the reaction SiH3CH2CHCH2* → SiH2CH2CHCH2* + H* on Si-terminated CoSi2(111) | RPBE//rev-vdW-DF2 (remark: not checked against measurements) | surface reaction energy ΔE, each adsorbate in its own cell: -0.75 eV
SiH₄* → SiH₃* + H* on acac-precovered Rh(111) (1.3 acac/nm²), 1.57 nm² cell, acac: acetylacetonate | rev-vdW-DF2 (remark: not checked against measurements; it may split as it lands; a bond is so stretched that an adsorbate may be little more than its pieces; an adsorbed state may be short-lived) | surface reaction energy ΔE, each adsorbate in its own cell: -2.52 eV